Calculated properties

Q: What does DD-PBE0 on HSE06 geometries give for As on Si's site next to S on Si's site in diamond cubic Si (Fd-3m) (charge 0, spin 1/2, about Cs symmetry, nucleus: Si with 4 Si at 2.36 to 2.37 Å, 5.87 Å from the atom with the most spin, mean of 2 alike) (remark: the cell is far too small for this state)?
A: The net spin on the atom (in its Voronoi cell) is 0.009 electrons.

Task: estimate the r2SCAN on r2SCAN+rVV10 geometries result for one Cl2 molecule in non-crystalline TiSi2O6 (lowest-energy site in one cell, centered 2.89 Å from the nearest atom of the pristine glass, shortest contact Cl–O 2.83 Å) (remark: not checked against measurements; a learned potential made the glass; for the intact gas, which may also react with the glass).
Answer: solution energy (from the free gas, negative if bound) -0.20 eV

Task: estimate the optB88-vdW//rev-vdW-DF2 result for HCOOH(a) → HCO(a) + OH(a) on the iridium (100) surface (remark: not checked against measurements).
Answer: reaction energy (each species adsorbed separately) -0.69 eV

Task: estimate the HSE06 result for a silicon-for-tellurium substitution in BiSbTe3 (P2/m) (ordered alloy, site 2n, 1 × Sb + 2 × Bi at ⟨d⟩ = 3.04 Å).
Answer: distance from the Si atom to its nearest neighbour, Te (charge 0) 2.63 Å, displacement of the Si atom from the lattice site (charge 0) 0.28 Å, distance from the Si atom to its nearest neighbour, Sb (charge -2) 2.69 Å and displacement of the Si atom from the lattice site (charge -2) 0.19 Å

Q: What does HSE06 ΔSCF on r2SCAN geometries give for the tellurium-silicon pair (Te(As)–Si(Al)) in AlAs (charge 0, atom: Al with 3 As at 2.44 to 2.45 Å and 1 Te at 2.64 Å, 2.6 Å from the defect) (remark: such values missed their lab check, which had only other elements; one k-point can split like atoms by about 0.3 eV)?
A: The core-level Al 2p binding-energy shift (relative to the perfect crystal) is 0.15 eV.

Task: estimate the PBE0-D3(BJ)/SMD//B3LYP-D4 result for F⁻ attack on a SiH(GeH3)2-OH cluster representing SiGe with Si–O bond rupture in aqueous medium (explicit solvation by 3 further H2O, 1 mol dm⁻³ etchant, by an associative mechanism) (remark: this method missed its lab check; in ωB97M-V/SMD it lies below a neighboring minimum, so is no barrier from that side).
Answer: Gibbs energy of the second transition state relative to the separated reactants (Si-O breaks and 2 H transfers, 25 °C) 86.5 kJ/mol

Q: What does r2SCAN ΔSCF on r2SCAN+rVV10 geometries give for a surface Mo atom (bonded to O and 10 Mo, and to Cl of the adsorbate; 1.1 Å below the adsorbate-free surface's top heavy atom) beside intact adsorbed MoOCl4 on p(2×1)-O/Mo(110) (0.5 ML, threefold hollow) (adsorbed at an areal density of 0.89/nm²) (remark: its lab check passed, but had no case like this; partly dissociated, with a bond stretched by over 18%; at best metastable, as a reacted form is lower)?
A: The core-level Mo 3d5/2 binding energy (from the Fermi level, calibrated to one measured line) is 228.21 eV, the core-level Mo 3d5/2 binding-energy shift (relative to the substrate's own line) is 0.31 eV, the initial-state part of the Mo 3d5/2 shift (relative to the substrate's own line) is 0.43 eV and the final-state (screening) part of the Mo 3d5/2 shift (relative to the substrate's own line) is -0.12 eV.

Task: estimate the ωB97M-V//ωB97X-D3(BJ) result for the gas-phase dissociative electron attachment e⁻ + CoCp(thf) → Co(thf) + Cp⁻ (thf: tetrahydrofuran) (remark: not checked against measurements).
Answer: thermochemical threshold energy at 0 K 1.59 eV

Task: estimate the LAK on r2SCAN geometries result for an O atom (bonded to 2 In and 1 Ga; to 1 In and 2 Ga without the defect; 2.79 Å from the defect) at interstitial H (charge +1; as a hydroxyl; nearest metals In at 2.6 Å, In at 2.7 Å, In at 2.7 Å, Ga at 2.8 Å and In at 3.0 Å) in amorphous In-Ga-Zn oxide (In:Ga:Zn = 3:2:1) (remark: such values missed their lab check; a learned potential made the glass).
Answer: quadrupole coupling C_Q of ¹⁷O 4.48 MHz

Task: estimate the r2SCAN+rVV10 result for OH on Pt(111) bearing a (2×2) quarter layer of O at fcc sites (non-dissociative adsorption, θ = 0.94 nm⁻²) (remark: not checked against measurements; the program warned about an electronic state).
Answer: adsorption energy (negative if bound) -2.24 eV

Q: What does HSE06 give for the zirconium-silicon pair (Zr(Al)–Si(Al)) in AlN (charge +1, spin 1/2, about C1 symmetry, nucleus: N with 3 Al at 1.86 to 1.88 Å and 1 Zr at 2.20 Å, 2.2 Å from the atom with the most spin)?
A: The principal ¹⁴N hyperfine value (smallest in size) is 0.72 MHz, the principal ¹⁴N hyperfine value (middle in size) is -3.83 MHz, the principal ¹⁴N hyperfine value (largest in size) is -4.08 MHz and the core-polarization part of the isotropic ¹⁴N hyperfine coupling is -0.63 MHz.

Q: What does HSE06 on r2SCAN geometries give for an O atom (bonded to 1 In and 2 Ga; 2.84 Å from the defect) at interstitial H (charge -1; as a hydroxyl; nearest metals Zn at 2.5 Å, Zn at 2.6 Å, Ga at 2.7 Å, In at 2.9 Å and Zn at 3.0 Å) in amorphous InGaZnO_x (In/Ga/Zn molar ratio 1/1/2) (remark: such values missed their lab check; a learned potential made the glass; metals trap two of the electrons, and in HSE06 such forms are almost never as stable as charge +1; includes a lasting rearrangement of the glass)?
A: The quadrupole coupling C_Q of ¹⁷O is 5.90 MHz.

Q: What does CCSD(T)//ωB97X-D3(BJ) give for the gas-phase dissociative electron attachment e⁻ + TeH(OtBu) → Te(OtBu) + H⁻ (remark: not checked against measurements)?
A: The thermochemical threshold energy at 0 K is 1.89 eV.

Q: What does LC-ωPBE-D3(BJ)/SMD//B3LYP-D4 give for OH⁻-induced rupture of the Ge–Ge bond in the model germanium cluster GeH2(OH)-GeH3 in water with N(CH3)4⁺ present (3 additional explicit water molecules, 1 M preassociated etchant, associative pathway) (remark: this method missed its lab check; ωB97M-V's barriers for Ge and SiGe are far above those from measured etch rates)?
A: The Gibbs energy barrier at 25 °C (largest rise from the reactants or any minimum reached first) is 77.2 kJ/mol and the log10 of the Eyring rate per bond in s⁻¹ (25 °C, 1 mol/L of preassociated etchant) is -0.7.

Q: What does PBEsol give for the band of the S-H stretch of weakly hydrogen-bonded SH bonded to three Zn (one mode per cell) at the reacting site before the step S-H* + HfCl4 → S-HfCl3* + HCl on one-third dissociated H2S monolayer on zinc-blende ZnS(110) (one molecule per surface Zn, fragments SH and H) (1.2 nm² surface cell) (remark: not checked against measurements; rough, from few k-points)?
A: The infrared intensity (per cell, summed over both in-plane directions) is 480 km/mol.

Q: What does r2SCAN on HSE06 geometries give for the vacancy-calcium pair (V(O)–Ca(Hf)) in baddeleyite-type HfO2 (charge +1, spin 1/2, on the O site with 3 Hf at a mean 2.08 Å, about C1 symmetry, nucleus: O with 3 Hf at 2.04 to 2.19 Å, 2.54 Å from the atom with the most spin) (remark: this charge is never the stable one; in a test radical the isotropic part was over 25% off the all-electron value)?
A: The isotropic ¹⁷O hyperfine coupling a is -22.8 MHz and the axial ¹⁷O hyperfine coupling b (A∥ = a + 2b) is -18.9 MHz.

Task: estimate the r2SCAN ΔSCF result for a Ga atom (with a share of the trapped electrons; neighbours O at 1.85, 1.93 and 2.03 Å; nearest metal Ga at 2.54 Å; 1.59 Å from the defect) at an O vacancy with one H 2.2 Å away (charge -1; as H on metal; the missing O was bonded to 2 Ga and 1 Zn; the metals nearest to the vacant site are Ga at 1.6 Å, Ga at 1.6 Å, Zn at 2.1 Å, Ga at 3.2 Å and Zn at 3.4 Å) in a-InGaZnO4 cooled at a rate of 3 × 10¹² K/s (remark: not checked against measurements; a learned potential made the glass; metals trap two of the electrons, and in HSE06 such forms are almost never as stable as charge +1; without the cell's charged background, about 0.2 eV higher per unit of positive charge).
Answer: core-level Ga 2p binding-energy shift (relative to its element's mean in the defect-free film) -0.18 eV

Q: What does HSE06 on r2SCAN+rVV10 geometries give for wurtzite GaN with In on 16.7% of the cation sites ((0001) film at +2% biaxial strain, one quasi-random Ga40In8N48 cell, uniform polarization reversal through the layered hexagonal structure)?
A: The computed band gap (at the transition state) is 2.51 eV.

Task: estimate the r2SCAN+rVV10 with HSE06 band edges result for a cobalt interstitial in t-Te (remark: a lower state may be missing; this method missed its lab check).
Answer: highest stable charge 1 e and lowest stable charge 0.00 e

Q: What does r²SCAN give for an In atom (neighbours O at 2.06, 2.19, 2.22, 2.24 and 2.25 Å; H at 1.84 Å; nearest metal In at 3.02 Å; 1.84 Å from the defect) at an O vacancy holding two H (charge 0; as two H on metals; the missing O was bonded to 2 In and 2 Zn; nearest metals Zn at 1.9 Å, In at 2.4 Å, Zn at 2.6 Å, In at 2.8 Å and Zn at 3.0 Å) in amorphous In-Zn oxide (In:Zn = 1:2) (remark: such values missed their lab check, which had only other elements; a learned potential made the glass)?
A: The quadrupole coupling C_Q of ¹¹⁵In is 162 MHz and the field-gradient asymmetry η is 0.34.

Task: estimate the r2SCAN ΔSCF on HSE06 geometries result for a Zr atom (bonded to 6 O at 2.03 to 2.31 Å; 2.5 Å from the defect's centre; 4.1 Å into the amorphous ZrO2 from the interface) at an O vacancy (charge +1; spin moment 1 μB; 5.6 Å into the amorphous ZrO2 from the interface) in a stack of amorphous Al2O3 capped with amorphous ZrO2 (remark: atoms' shifts narrowly missed their lab check; one small model of the interface; the mean of any spin-split line; includes a wider rearrangement of the stack).
Answer: core-level Zr 3d binding-energy shift (relative to the mean line inside the amorphous ZrO2 without the defect) -0.82 eV

Task: estimate the PBEsol result for randomly distributed Mo_Cu substitutional defects in Cu (Fm-3m) (2.9 per 100 host sites, ferromagnetic initial configuration) (remark: relaxed without spin).
Answer: root-mean-square displacement of the atoms from their lattice sites 0.04 Å and largest principal strain against the perfect crystal at equal volume (in any cell, uncertain by up to 2 points) 1.0 %

Task: estimate the rev-vdW-DF2//r2SCAN+rVV10 result for the reaction SiH3* → SiH2* + H* (decomposition of an adsorbed fragment; the group's H moves to a surface As atom that is three or more bonds from its site, and its Si atom bonds to a surface Ga atom that is two bonds from its site) at a threefold atom at the trench's edge and the dimer atom that it bears (Ga-SiH3 and As-H) on otherwise adsorbate-free β2(2×4) GaAs(001) (2.55 nm² supercell) (remark: r2SCAN+rVV10 missed its lab check on barriers).
Answer: activation barrier 1.63 eV and reverse barrier 0.68 eV

Task: estimate the r2SCAN+rVV10 result for 2H-MoSe2 (P63/mmc) with Fe on 4.17% of the Mo sites (6.7×10²⁰ cm⁻³) (bulk layered crystal, periodic array of neutral dopants, at the undoped r2SCAN+rVV10 lattice, lowest competing form, site symmetry -6m2) (remark: not checked against measurements).
Answer: energy relative to the preferred form with site symmetry mm2 0.08 eV, mean nearest-neighbor distance of Fe 2.424 Å, displacement of Fe from the lattice site 0.00 Å and magnetic moment per dopant 2 μB